Simulation summary

crystal; space group; system; theory; remark; result
3C-SiC(001)-2×1 with the rest of the surface covered by H; -; reaction H(g) + Cl* → HCl(g) (abstraction by a radical) at a surface Si atom, a neighbouring Si bears H, 1.52 nm² cell; transition-state theory on r2SCAN+rVV10; this method missed its lab check on barriers; "log10 of the rate of crossing the barrier in s⁻¹ (from the gas at 1 Torr, per free site, 1100 °C) 4.5; log10 of the rate of crossing the barrier in s⁻¹ (from the gas at 1 Torr, per free site, 1350 °C) 4.7; log10 of the rate of crossing the barrier in s⁻¹ (from the gas at 1 Torr, per free site, 1600 °C) 4.9"
NbSi₂; P6₂22; suspended 0.59 nm diameter [21̄1̄0]-oriented nanowire, 9 atoms per repeat, as Nb3Si6; PBEsol on rescaled r2SCAN geometries; "partly reconstructed from the ideal cut; functionals differ widely on its moments"; largest atomic magnetic moment 0.00 μB
the aqueous conversion of [In(C2HO4)(H2O)5]²⁺ (octahedral, singlet, ligand bound by 1 carboxyl O, protonated at carboxyl O) to [In(C2HO4)(H2O)6]²⁺ (pentagonal bipyramidal, singlet, ligand bound by 1 carboxyl O, protonated at carboxyl O); -; "balanced by liquid water; ligand, in any protonation state: oxalate"; LC-ωPBE-D3(BJ)/SMD//B3LYP-D4 with no outer waters; not checked against measurements; standard Gibbs energy change at 25 °C 26.6 kJ/mol
HCOOH* → COOH* + H* on EtCp-precovered Ir(111) (1.2 EtCp/nm²); -; 1.61 nm² cell; optB88-vdW//rev-vdW-DF2; not checked against measurements; reaction energy (each species adsorbed separately) -0.63 eV
Si(100)-(2×1), with one OH and one H on each dimer, and every OH on the same side of the row; -; "N atom (in a molecule with no bond to the surface; bonded to 3 C; accepting an H bond from O) of intact adsorbed NMe3, coverage 0.85 per nm²"; r2SCAN on r2SCAN+rVV10 geometries; the surface is metastable, as it has a lower form; "Bader charge of N (ground state) -1.14 e; Bader charge of N (with the core hole, counting its charge) -1.14 e; adsorbate's gain of Bader electrons with the core hole (which overstates the charge transfer) 0.13"
ordered Hf₀.₅Zr₀.₅O₂; Pc; W–vacancy complex (W(Hf)–V(Zr)), polar orthorhombic phase, Hf and Zr in alternate (001) planes, charge -1, spin 1/2, about C1 symmetry, nucleus: Zr with 7 O at 2.04 to 2.31 Å, 3.22 Å from the atom with the most spin; DD-PBE0 on HSE06 geometries; this charge is never the stable one; net spin on the atom (in its Voronoi cell) -0.003 electrons
amorphous InGaZnO_x (In/Ga/Zn molar ratio 2/3/1); -; "O atom (bonded to 1 In and 2 Ga; 3.59 Å from the defect) at interstitial H (charge +1; as a hydroxyl; nearest metals Ga at 2.5 Å, In at 2.6 Å, In at 2.8 Å, In at 2.8 Å and In at 3.1 Å)"; r2SCAN meta-GGA; "not checked against measurements; a learned potential made the glass; without the cell's charged background, about 0.2 eV higher per unit of positive charge; with the core hole its sign may differ"; "initial-state O 1s binding-energy shift (relative to its element's mean in the defect-free film) -0.05 eV; initial-state O 1s binding-energy shift (relative to the same atom without the defect) -0.12 eV"
Ta-decorated Σ17 (410)[001] symmetric tilt GB in face-centred cubic Cu; -; substituting for Cu, 1.26 solute atoms per nm²; r2SCAN meta-GGA; -; "shortest Ta-Cu distance 2.65 Å; Bader charge of the Ta solute 1.27 e; expansion normal to the boundary, relative to the clean one 0.01 Å"
amorphous InGaZnO₄ with a low mass density of 5.53 g cm⁻³; -; "Zn atom (bonded to 4 O; 3.74 Å from the defect) at an O vacancy with one H 2.6 Å away (charge -1; as H on metal; the missing O was bonded to 2 In and 1 Zn; the metals nearest to the vacant site are In at 1.5 Å, In at 1.9 Å, Zn at 3.3 Å, Zn at 3.4 Å and Zn at 3.5 Å)"; r2SCAN meta-GGA; "not checked against measurements; a learned potential made the glass; the structure isn't a minimum in HSE06; metals trap two of the electrons, and in HSE06 such forms are almost never as stable as charge +1; without the cell's charged background, about 0.2 eV higher per unit of positive charge; with the core hole its sign may differ"; "initial-state Zn 1s binding-energy shift (relative to its element's mean in the defect-free film) 0.02 eV; initial-state Zn 1s binding-energy shift (relative to the same atom without the defect) -0.35 eV"
subsurface interstitial H under the Pt(111) surface; -; the most weakly bound atom of an adsorbed layer of 10.6 H atoms/nm² (5 per cell), with the others left on the surface, most stable site 2.15 to 4.3 Å deep; rev-vdW-DF2; -; "vibrational frequency of H in the fixed host (lowest of three modes) 927 cm⁻¹; vibrational frequency of H in the fixed host (middle of three modes) 931 cm⁻¹; vibrational frequency of H in the fixed host (highest of three modes) 945 cm⁻¹"
amorphous In-Ga oxide (In:Ga = 1:2); -; "Ga atom (bonded to 5 O; 3.83 Å from the defect) at an O vacancy with one H 2.3 Å away (charge -1; as H on metal; the missing O was bonded to 1 In and 3 Ga; the metals nearest to the vacant site are Ga at 1.6 Å, Ga at 1.7 Å, Ga at 2.3 Å, In at 2.7 Å and Ga at 3.3 Å)"; LAK on r2SCAN geometries; "such values missed their lab check; a learned potential made the glass; metals trap two of the electrons, and in HSE06 such forms are almost never as stable as charge +1; the sign means little, as η is near 1"; quadrupole coupling C_Q of ⁷¹Ga -16.6 MHz
wurtzite ZnO; P6₃mc; Ni at an interstitial site, in the lowest form on its migration path; HSE06 hybrid DFT; "a rival form or path lies close; the supercell may bias an open shell's anisotropy; not checked against measurements"; "lowest principal value of the elastic dipole (positive if it expands the crystal) (charge +2, Fermi level at the valence band top) 7.0 eV; middle principal value of the elastic dipole (positive if it expands the crystal) (charge +2, Fermi level at the valence band top) 12.5 eV; highest principal value of the elastic dipole (positive if it expands the crystal) (charge +2, Fermi level at the valence band top) 12.5 eV"
slab model of the antipolar orthorhombic Pbca ZrO₂ (100) surface (free-standing, 6 cation layers); -; indexed on a 10.1 × 5.3 × 5.1 Å cell, with 1 × (O replaced by 2 Cl) on each face per 27 Å² cell; PBEsol on r2SCAN+rVV10 geometries; "not checked against measurements; the bare film is only metastable"; energy change from the bare film (per O replaced by 2 Cl, taking up HCl and giving off H2O, negative if favorable) -1.392 eV
dissociation of adsorbed RhCl(CO)₂ into adsorbed RhCl(CO) and CO on the Al/Rh-terminated RhAl(110) surface bearing 5.9 CH₃ per nm²; -; 1.01 nm² cell; RPBE//rev-vdW-DF2; it may split as it lands; activation barrier from the adsorbed reactant 0.37 eV
HfSiO₄; I4₁/amd; N–N complex (N(O)–N(O)), charge +1, spin 1/2, about C1 symmetry, nucleus: Hf with 7 O at 2.09 to 2.28 Å and 1 N at 2.39 Å, 3.27 Å from the atom with the most spin; DD-PBE0 on HSE06 geometries; "a lower, rearranged state exists; the isotropic part lacks core polarization"; "isotropic ¹⁷⁷Hf hyperfine coupling a 42.7 MHz; axial ¹⁷⁷Hf hyperfine coupling b (A∥ = a + 2b) 5.17 MHz"
hydroxylated monoclinic HfO2(-111), with 2.3 terminal OH and 2.3 bridging OH per nm²; -; "band of the Hf-O stretch of OH bonded to two Hf (mixed with the bend of OH bonded to two Hf; antisymmetric Hf-O stretch of O bonded to four Hf; the higher in wavenumber of 2 such; one mode per cell) at the reacting site after the step O-HfCl3* + H2O → O-HfCl2(OH)* + HCl (earlier: HfCl4 binds at O-H and loses Cl as HCl), 1.3 nm² cell"; DFT (PBEsol); "not checked against measurements; the product may have lower forms"; infrared intensity (per cell, field normal to the surface) 7.3 km/mol
β-Ga₂O₃; -; Li–S complex (Li(Ga)–S(O)), in its lowest form at each charge; DD-r2SCAN; not checked against measurements; "relaxation volume (charge +2, Fermi level at the valence band top) 12.1 Å³; relaxation volume (charge +2, Fermi level at the conduction band bottom) 26.5 Å³; slope of the formation energy with tensile biaxial strain in the (001) plane (charge +2, Fermi level at the valence band top) -18 meV/%; slope of the formation energy with tensile strain under uniaxial stress along [100] (charge +2, Fermi level at the valence band top) 83 meV/%"
SiHCl adsorbed on the Rh (100) facet; -; -; rev-vdW-DF2; -; "net Bader charge on the adsorbate 0.47 e; work function change on adsorption (one adsorbate per 1.16 nm²) -0.24 eV; highest harmonic wavenumber of the adsorbate 2098 cm-1"
Y-doped tetragonal (P42/nmc) Hf₀.₅Zr₀.₅O₂ with Y on 12.5% of cation sites and compensating vacancies on 3.12% of O sites; -; clamped to the polar phase's (111) plane at -2% biaxial strain, in its own lowest orientation, one quasi-random Hf14Zr14Y4O62 cell; HSE06 on r2SCAN+rVV10 geometries; the same calculation in r2SCAN+rVV10 missed its lab check; energy relative to the polar Pca21 film -21.6 meV per formula unit
indium gallium oxide (amorphous, 3 In per 1 Ga); -; O atom (bonded to 3 In and 1 Ga at 1.95 to 2.45 Å), defect-free, quenched sample 7; r2SCAN with semicore states; "such values missed their lab check; a learned potential made the glass"; quadrupole coupling C_Q of ¹⁷O -1.93 MHz
gas-phase oxidative addition MoHCp(CO)2 + CH4 → MoH2(CH3)Cp(CO)2; -; -; PW6B95-D3(BJ)//ωB97X-D3(BJ); "the same calculation in ωB97M-V missed its lab check on transition metals' reaction enthalpies; the path may end in a higher isomer of the product"; reaction enthalpy at 298 K 0.1 kJ/mol
oxygen vacancy near the GeO₂/Ge(110) interface; -; 5.2 Å into the amorphous GeO2 from interface 1, at a site bonded to 2 Ge; HSE06 hybrid DFT; "one site in one model; this method missed its lab check"; isotropic Ge-73 hyperfine coupling of the atom with the most spin (charge state +1) -575.5 MHz
substitutional Mn on the Co sublattice at the Σ5 (310)[001] symmetric tilt boundary in fluorite CoSi₂; -; 1.12 solute atoms per nm²; LDA + Landauer transport; "the same calculation in r2SCAN missed its lab check on pure metals' clean boundaries; a lower structure may exist; what a magnetic solute adds depends strongly on the functional; may not be converged"; "specific resistance added to the clean boundary's 0.15 fΩ m²; specific resistance 2.35 fΩ m²; mean electron reflection probability 65.6 %; Landauer conductance per area 0.2791 ×10¹⁵ S/m²"
AlN; P6₃mc; recoil event initiated on the aluminum sublattice, wurtzite structure, bonded to 4 N, 192-atom cell at 0 K, kicked along [-0.52 1 -0.48 0.13], 41° from pointing at a bonded neighbour, on a line that passes 0.4 Å from the Al atom 3.1 Å ahead, one trajectory after a recoil of 61.6 eV; r2SCAN molecular dynamics; -; "time of the highest potential energy 69.4 fs; distance of the struck atom from its site (at the highest potential energy) 3.59 Å; closest Al-Al approach in the cell 1.41 Å; closest Al-N approach in the cell 1.33 Å; closest N-N approach in the cell 1.34 Å"